DFT results

Compound & Symmetry & System & Functional & Vacuum work function [eV] \\
\hline
CaF2-type platinum dialuminide(311) & - & 7.1 Å slab & BEEF-vdW & 4.66 \\
Co6W7(10-11) & R-3m & 4.1 Å slab & r2SCAN meta-GGA & 4.60 \\